Relaxed structures from a DFT study of the reaction Ta-N-H* + BCl3 → Ta-N-BCl2* + HCl (next cycle's ligand exchange; following N-H* + TaCl5 → N-TaCl4* + HCl and then N-TaCl4* + NH3 → N-TaCl3(NH2)* + HCl and then N-TaCl3(NH2)* + NH3 → N-TaCl2(NH2)2* + HCl and then N-TaCl2(NH2)2* + NH3 → N-TaCl(NH2)3* + HCl and then N-TaCl(NH2)3* + NH3 → N-Ta(NH2)4* + HCl; the grafted Ta is bonded to one NH of the surface) on β-Si3N4(0001) with 6.0 NH2 and 6.0 NH per nm²

They can include metastable forms, forms that only their symmetry keeps from distorting, and reference structures, such as a clean host or a free molecule. Many lattices were held, and may come from another functional. Learned potentials proposed many of the starting structures, and made any amorphous part.

A slab (1 B, 2 Cl, 51 H, 73 N, 45 Si and 1 Ta atoms), relaxed in r2SCAN+rVV10 with the first 60 atoms held:
173
Lattice="13.1581 0 0 -6.5791 11.3953 0 0 0 25" pbc="T T F"
H 10.907 0.976 6
H 6.859 1.361 6
H 1.971 1.461 6
H 4.328 4.775 6
H 0.28 5.159 6
H 8.55 5.26 6
H -2.251 8.573 6
H 6.859 8.958 6
H 1.971 9.058 6
H 4.546 1.866 6.36
H -0.657 2.727 6.36
H 9.268 3.005 6.359
H -2.033 5.664 6.36
H 5.922 6.525 6.36
H 2.69 6.803 6.359
H 4.546 9.463 6.36
H -0.657 10.323 6.36
H -3.89 10.602 6.359
N 8.772 0 7.197
Si 10.487 0.212 7.197
Si 7.731 1.378 7.197
Si 1.52 2.207 7.197
N -0.203 2.392 7.197
N 4.609 2.426 7.197
N 8.752 2.779 7.197
N 2.193 3.798 7.197
Si 3.908 4.011 7.197
Si 1.152 5.177 7.197
Si 8.099 6.006 7.197
N -1.97 6.225 7.197
N 6.376 6.19 7.197
N 2.173 6.577 7.197
N -4.386 7.597 7.197
Si -2.672 7.809 7.197
Si 7.731 8.975 7.197
Si 1.52 9.804 7.197
N -0.203 9.989 7.197
N 4.609 10.023 7.197
N -4.406 10.375 7.197
N 4.386 0 8.649
N 10.985 1.02 8.649
N 1.97 1.372 8.649
N 6.782 1.406 8.649
Si 5.059 1.591 8.649
Si -1.152 2.42 8.649
Si 9.251 3.586 8.649
N -2.193 3.798 8.649
N 4.406 4.818 8.649
N 0.203 5.205 8.649
N 8.549 5.171 8.649
Si -1.52 5.39 8.649
Si 5.427 6.218 8.649
Si 2.672 7.384 8.649
N 4.386 7.597 8.649
N -2.173 8.617 8.649
N 1.97 8.969 8.649
N 6.782 9.003 8.649
Si 5.059 9.188 8.649
Si -1.152 10.017 8.649
Si -3.908 11.183 8.649
N 8.771 0.001 10.131
Si 10.493 0.201 10.102
Si 7.737 1.392 10.104
Si 1.506 2.208 10.103
N -0.218 2.392 10.094
N 4.619 2.413 10.096
N 8.759 2.793 10.095
N 2.194 3.798 10.131
Si 3.915 3.998 10.102
Si 1.159 5.187 10.102
Si 8.086 6.007 10.102
N -1.961 6.212 10.093
N 6.36 6.19 10.095
N 2.183 6.589 10.094
N -4.386 7.597 10.129
Si -2.664 7.797 10.102
Si 7.739 8.987 10.102
Si 1.505 9.806 10.096
N -0.219 9.99 10.094
N 4.616 10.009 10.096
N -4.401 10.391 10.095
N 1.953 8.972 11.549
N 4.383 0.003 11.644
N 10.995 1 11.554
N 1.95 1.379 11.558
N 6.794 1.423 11.562
Si 5.074 1.588 11.559
Si -1.161 2.408 11.557
Si 9.25 3.605 11.554
N -2.19 3.798 11.641
N 4.413 4.798 11.558
N 0.218 5.222 11.557
N 8.531 5.176 11.556
Si -1.503 5.385 11.554
Si 5.42 6.204 11.557
Si 2.671 7.399 11.551
N -2.169 8.6 11.554
N 6.795 9.015 11.557
Si 5.077 9.183 11.554
Si -1.17 10.007 11.552
Si -3.916 11.202 11.557
N 4.389 7.595 11.652
N -0.159 2.418 12.94
N 8.764 2.728 12.935
N 6.426 6.218 12.938
N -2.017 6.251 12.931
N 2.188 6.52 12.943
N -0.157 10.03 12.924
N 4.566 10.054 12.934
N -4.403 10.324 12.939
Si 10.485 0.236 13.023
Si 7.731 1.371 13.019
Si 1.534 2.208 13.025
N 4.57 2.446 12.951
Si 3.901 4.018 13.021
Si 1.142 5.157 13.022
Si 8.123 6.007 13.022
Si -2.679 7.823 13.02
Si 7.727 8.962 13.018
Si 1.533 9.831 12.993
N 8.78 0.006 13.165
N 2.195 3.799 13.178
N -4.387 7.599 13.179
H 4.125 1.814 13.621
H 9.526 2.678 13.614
H -0.508 3.079 13.635
H -2.42 5.619 13.624
H 2.979 6.408 13.584
H 6.082 6.884 13.629
H -3.643 10.277 13.621
H -0.522 10.652 13.645
H 4.235 9.428 13.662
H 1.753 7.927 14.207
N 10.889 1.126 14.436
N 2.111 1.389 14.422
N 4.334 4.94 14.421
N 0.145 5.105 14.428
N 8.685 5.18 14.426
N -2.242 8.714 14.423
N 1.948 8.923 14.413
N 6.729 8.92 14.444
N 6.782 1.318 14.472
H 6.059 2.025 14.549
H 1.852 0.426 14.583
H 11.859 1.326 14.634
H 8.387 4.226 14.574
H 5.32 5.122 14.562
H -0.512 5.865 14.553
H -1.265 8.896 14.614
H 6.141 9.736 14.574
H 10.372 0.833 15.259
H 7.393 1.357 15.285
H 2.137 1.922 15.28
H 3.895 4.624 15.276
H 0.656 4.937 15.286
H 8.674 5.718 15.283
H -2.723 8.437 15.27
H 7.286 8.765 15.279
H 4.544 8.405 15.838
H 0.04 10.934 15.894
Ta 2.041 9.315 16.316
N 0.051 10.108 16.506
N 3.962 8.828 16.555
Cl -2.436 11.28 16.926
N 2.485 11.174 16.989
B -1.169 10.027 17.131
H 9.998 0.036 17.28
N 1.429 7.796 17.417
H 4.51 8.918 17.403
H 8.384 0.339 17.487
H 2.041 7.092 17.802
H 0.497 7.74 17.811
Cl -1.663 8.656 18.179

A slab (1 B, 2 Cl, 51 H, 73 N, 45 Si and 1 Ta atoms), relaxed in r2SCAN+rVV10 with the first 60 atoms held:
173
Lattice="13.1581 0 0 -6.5791 11.3953 0 0 0 25" pbc="T T F"
H 10.907 0.976 6
H 6.859 1.361 6
H 1.971 1.461 6
H 4.328 4.775 6
H 0.28 5.159 6
H 8.55 5.26 6
H -2.251 8.573 6
H 6.859 8.958 6
H 1.971 9.058 6
H 4.546 1.866 6.36
H -0.657 2.727 6.36
H 9.268 3.005 6.359
H -2.033 5.664 6.36
H 5.922 6.525 6.36
H 2.69 6.803 6.359
H 4.546 9.463 6.36
H -0.657 10.323 6.36
H -3.89 10.602 6.359
N 8.772 0 7.197
Si 10.487 0.212 7.197
Si 7.731 1.378 7.197
Si 1.52 2.207 7.197
N -0.203 2.392 7.197
N 4.609 2.426 7.197
N 8.752 2.779 7.197
N 2.193 3.798 7.197
Si 3.908 4.011 7.197
Si 1.152 5.177 7.197
Si 8.099 6.006 7.197
N -1.97 6.225 7.197
N 6.376 6.19 7.197
N 2.173 6.577 7.197
N -4.386 7.597 7.197
Si -2.672 7.809 7.197
Si 7.731 8.975 7.197
Si 1.52 9.804 7.197
N -0.203 9.989 7.197
N 4.609 10.023 7.197
N -4.406 10.375 7.197
N 4.386 0 8.649
N 10.985 1.02 8.649
N 1.97 1.372 8.649
N 6.782 1.406 8.649
Si 5.059 1.591 8.649
Si -1.152 2.42 8.649
Si 9.251 3.586 8.649
N -2.193 3.798 8.649
N 4.406 4.818 8.649
N 0.203 5.205 8.649
N 8.549 5.171 8.649
Si -1.52 5.39 8.649
Si 5.427 6.218 8.649
Si 2.672 7.384 8.649
N 4.386 7.597 8.649
N -2.173 8.617 8.649
N 1.97 8.969 8.649
N 6.782 9.003 8.649
Si 5.059 9.188 8.649
Si -1.152 10.017 8.649
Si -3.908 11.183 8.649
Si 10.493 0.201 10.104
Si 7.738 1.391 10.103
Si 1.505 2.208 10.102
N -0.22 2.391 10.095
N 4.619 2.414 10.096
N 8.76 2.791 10.095
N 2.192 3.799 10.131
Si 3.913 3.998 10.102
Si 1.157 5.187 10.102
Si 8.087 6.006 10.103
N -1.962 6.212 10.094
N 6.361 6.189 10.094
N 2.183 6.588 10.093
N -4.385 7.597 10.131
Si -2.665 7.798 10.102
Si 7.74 8.988 10.101
Si 1.504 9.805 10.097
N -0.22 9.989 10.093
N 4.616 10.009 10.096
N -4.399 10.391 10.095
N 2.192 11.394 10.133
Si 2.674 7.398 11.548
N 4.384 0.006 11.645
N 10.99 1.001 11.558
N 1.951 1.38 11.558
N 6.798 1.421 11.558
Si 5.078 1.592 11.559
Si -1.163 2.408 11.558
Si 9.246 3.6 11.558
N -2.193 3.797 11.645
N 4.409 4.803 11.555
N 0.213 5.223 11.556
N 8.532 5.173 11.556
Si -1.509 5.385 11.555
Si 5.421 6.203 11.556
N -2.169 8.601 11.556
N 1.948 8.968 11.551
N 6.798 9.018 11.554
Si 5.08 9.183 11.554
Si -1.17 10.01 11.55
Si -3.914 11.202 11.557
N 4.39 7.595 11.652
N -0.156 2.429 12.937
N 4.572 2.459 12.944
N 8.756 2.722 12.94
N -2.024 6.25 12.934
N 6.426 6.213 12.936
N 2.188 6.519 12.94
N -0.161 10.035 12.928
N 4.555 10.051 12.928
N -4.405 10.325 12.939
Si 10.481 0.234 13.028
Si 7.723 1.366 13.026
Si 1.538 2.212 13.022
Si 3.902 4.027 13.02
Si 1.139 5.156 13.019
Si 8.121 6.004 13.022
Si -2.685 7.824 13.018
Si 7.724 8.963 13.022
Si 1.529 9.826 12.996
N 2.197 3.803 13.179
N 8.769 7.599 13.18
N 2.195 11.393 13.182
H 4.159 1.826 13.63
H 9.508 2.676 13.631
H -0.499 3.097 13.629
H -2.447 5.618 13.618
H 2.984 6.393 13.574
H 6.088 6.889 13.622
H -3.652 10.287 13.628
H -0.498 10.728 13.599
H 4.278 9.426 13.677
H 1.706 7.886 14.144
N 10.917 1.115 14.439
N 6.728 1.277 14.433
N 2.103 1.383 14.427
N 4.327 4.958 14.416
N 0.144 5.114 14.427
N 8.69 5.177 14.425
N -2.221 8.716 14.426
N 1.899 8.874 14.406
N 6.715 8.898 14.417
H 11.898 1.339 14.546
H -0.538 5.855 14.519
H -1.224 8.855 14.543
H 1.788 0.432 14.564
H 6.085 2.035 14.613
H 8.379 4.224 14.561
H 5.306 5.148 14.584
H 6.115 9.681 14.631
H 10.545 0.684 15.283
H 7.214 0.981 15.272
H 2.034 1.92 15.282
H 3.865 4.672 15.27
H 0.661 5.001 15.291
H 8.603 5.711 15.281
H -2.637 8.37 15.282
H 7.142 8.521 15.254
H 4.308 7.676 15.463
H -0.245 10.291 16.021
Ta 2.171 9.103 16.307
N 4.061 8.081 16.365
N 0.492 10.122 16.698
Cl 6.322 6.585 17.032
N 3.217 10.684 16.976
H 9.364 0.138 17.315
B 4.943 7.703 17.348
N 1.545 7.54 17.373
H 4.141 10.579 17.377
H 0.213 10.527 17.584
H 2.166 6.833 17.739
H 0.644 7.502 17.829
Cl 4.8 8.264 19.031

A slab (1 B, 2 Cl, 51 H, 73 N, 45 Si and 1 Ta atoms), relaxed in r2SCAN+rVV10 with the first 60 atoms held:
173
Lattice="13.1581 0 0 -6.5791 11.3953 0 0 0 25" pbc="T T F"
H 10.907 0.976 6
H 6.859 1.361 6
H 1.971 1.461 6
H 4.328 4.775 6
H 0.28 5.159 6
H 8.55 5.26 6
H -2.251 8.573 6
H 6.859 8.958 6
H 1.971 9.058 6
H 4.546 1.866 6.36
H -0.657 2.727 6.36
H 9.268 3.005 6.359
H -2.033 5.664 6.36
H 5.922 6.525 6.36
H 2.69 6.803 6.359
H 4.546 9.463 6.36
H -0.657 10.323 6.36
H -3.89 10.602 6.359
N 8.772 0 7.197
Si 10.487 0.212 7.197
Si 7.731 1.378 7.197
Si 1.52 2.207 7.197
N -0.203 2.392 7.197
N 4.609 2.426 7.197
N 8.752 2.779 7.197
N 2.193 3.798 7.197
Si 3.908 4.011 7.197
Si 1.152 5.177 7.197
Si 8.099 6.006 7.197
N -1.97 6.225 7.197
N 6.376 6.19 7.197
N 2.173 6.577 7.197
N -4.386 7.597 7.197
Si -2.672 7.809 7.197
Si 7.731 8.975 7.197
Si 1.52 9.804 7.197
N -0.203 9.989 7.197
N 4.609 10.023 7.197
N -4.406 10.375 7.197
N 4.386 0 8.649
N 10.985 1.02 8.649
N 1.97 1.372 8.649
N 6.782 1.406 8.649
Si 5.059 1.591 8.649
Si -1.152 2.42 8.649
Si 9.251 3.586 8.649
N -2.193 3.798 8.649
N 4.406 4.818 8.649
N 0.203 5.205 8.649
N 8.549 5.171 8.649
Si -1.52 5.39 8.649
Si 5.427 6.218 8.649
Si 2.672 7.384 8.649
N 4.386 7.597 8.649
N -2.173 8.617 8.649
N 1.97 8.969 8.649
N 6.782 9.003 8.649
Si 5.059 9.188 8.649
Si -1.152 10.017 8.649
Si -3.908 11.183 8.649
Si 10.49 0.2 10.1
Si 7.737 1.391 10.103
Si 1.507 2.209 10.103
N -0.219 2.393 10.095
N 4.617 2.413 10.095
N 8.761 2.792 10.095
N 2.191 3.8 10.131
Si 3.913 3.998 10.102
Si 1.157 5.189 10.104
Si 8.087 6.008 10.102
N -1.961 6.21 10.096
N 6.362 6.189 10.093
N 2.183 6.588 10.091
N -4.385 7.598 10.13
Si -2.664 7.797 10.104
Si 7.74 8.988 10.102
Si 1.503 9.805 10.097
N -0.221 9.989 10.094
N 4.618 10.01 10.095
N -4.401 10.392 10.096
N 2.192 11.394 10.127
Si 2.677 7.401 11.542
N 1.951 8.97 11.547
N 4.382 0.003 11.644
N 10.987 1.002 11.553
N 1.951 1.381 11.558
N 6.797 1.42 11.556
Si 5.079 1.588 11.557
Si -1.165 2.406 11.553
Si 9.244 3.601 11.557
N 4.41 4.801 11.554
N 0.218 5.229 11.565
N 8.535 5.178 11.556
Si -1.504 5.386 11.56
Si 5.42 6.202 11.554
N 4.392 7.597 11.645
N -2.168 8.599 11.558
N 6.797 9.017 11.557
Si 5.079 9.184 11.554
Si -1.169 10.008 11.554
Si -3.915 11.203 11.559
N -2.193 3.797 11.652
N -0.153 2.408 12.932
N 4.579 2.455 12.941
N 8.745 2.728 12.939
N -2.025 6.245 12.945
N 6.425 6.217 12.935
N 2.202 6.518 12.936
N -0.162 10.024 12.929
N 4.565 10.052 12.935
N -4.408 10.328 12.943
Si 10.474 0.229 13.016
Si 7.716 1.365 13.028
Si 1.545 2.21 13.026
Si 3.908 4.021 13.022
Si 1.153 5.159 13.029
Si 8.118 6.011 13.018
Si -2.676 7.829 13.028
Si 7.725 8.962 13.02
Si 1.527 9.826 12.997
N 8.773 0.002 13.163
N 2.199 3.8 13.175
N -4.385 7.601 13.183
H 4.194 1.823 13.642
H 9.493 2.694 13.633
H -2.503 5.616 13.595
H 3.002 6.384 13.566
H 6.072 6.874 13.63
H -3.65 10.287 13.626
H -0.517 10.666 13.638
H -0.56 2.987 13.66
H 4.209 9.425 13.653
H 1.864 7.879 14.061
N 10.913 1.116 14.435
N 6.751 1.264 14.447
N 2.099 1.4 14.439
N 4.331 4.94 14.417
N 8.684 5.179 14.424
N -2.244 8.723 14.439
N 1.982 8.875 14.367
N 6.722 8.907 14.439
N 0.248 5.236 14.491
H -0.642 5.715 14.501
H 1.804 0.451 14.616
H 11.902 1.222 14.62
H 8.363 4.23 14.566
H 5.31 5.117 14.59
H 6.114 9.706 14.579
H 6.115 2.012 14.681
H -1.264 8.858 14.654
H 0.315 4.488 15.166
H 10.433 0.767 15.256
H 7.227 0.879 15.257
H 2.144 1.958 15.281
H 3.842 4.668 15.263
H 8.632 5.717 15.28
H -2.732 8.413 15.271
H 7.255 8.719 15.281
H 1.335 6.39 15.891
H 4.67 8.545 16.099
Ta 2.039 8.907 16.298
N 1.947 6.838 16.592
N 3.994 9.021 16.691
N 0.153 8.812 17.049
N 1.874 10.809 16.957
H 2.693 11.393 17.063
Cl 2.225 4.158 17.296
H -0.43 9.599 17.304
H -0.241 7.961 17.421
B 2.498 5.938 17.469
H 4.429 9.238 17.579
H 1.138 11.166 17.553
Cl 3.526 6.404 18.839
